Simulation summary

zinc-blende GaAs (F-43m), As on Ga's site next to Zn on Ga's site, charge +1, atom: Zn with 4 As at 2.42 to 2.48 Å, part of the defect; PBEsol ΔSCF on r²SCAN geometries (remark: such values missed their lab check, which had only other elements; one k-point can split like atoms by about 0.3 eV); ΔEB(Zn 2p) relative to Zn_Ga (q = -1) 0.52 eV
zincblende ZnS (F-43m), vacancy–vacancy defect pair (V(Zn)–V(Zn)), charge -2, atom: Zn with 3 S at 2.25 to 2.28 Å, 4.1 Å from the defect; r²SCAN ΔSCF (remark: such values missed their lab check, which had only other elements); EB(Zn 2p) − EB(Zn 2p, perfect crystal) 0.21 eV; Zn 2p initial-state CLS vs. defect-free bulk 0.18 eV; final-state term of the Zn 2p CLS (referenced to the defect-free bulk) 0.03 eV